individual Rh atom on the (110) surface of W, unreacted with the surface / RPBE (remark: the same calculation in r2SCAN+rVV10 missed its lab check) / adatom adsorption energy vs. free atom, sign chosen so that positive means bound 5.75 eV
Mo monomer on Mo(110), unreacted with the surface / RPBE (remark: the same calculation in r2SCAN+rVV10 missed its lab check) / adatom adsorption energy vs. free atom, sign chosen so that positive means bound 4.71 eV
a single Rh adatom on Si(100)-(2×1), with one Cl on each dimer atom, including any reaction with the surface / r2SCAN+rVV10 (remark: this method missed its lab check; an atom lies within the surface; it reacts with the surface, and a lower structure may well be missing) / adatom adsorption energy vs. free atom, sign chosen so that positive means bound 4.95 eV
single Rh adatom on TiN(111), with a full layer of O in the places of the next N, and H on one O in three, unreacted with the surface / r2SCAN+rVV10 (remark: this method missed its lab check; rests on an intact structure that is metastable against reacting with the surface; an idealized termination) / adatom adsorption energy vs. free atom, sign chosen so that positive means bound 1.76 eV